Computed values

| Compound | Space group | Functional | Result |
|---|---|---|---|
| RbAs4O6I | P6/mmm | r2SCAN+rVV10 | volume 18.6 Å³/atom |
| Ti2MnCu | P4/mmm | r2SCAN meta-GGA | formation energy -0.13 eV/atom |
| MnSn2O6 | P42/mnm | DFT (PBE) | bulk modulus 186 GPa |
| As2S3IBr2 | P1 | r2SCAN+D4 | net magnetic moment 0.00 μB/atom |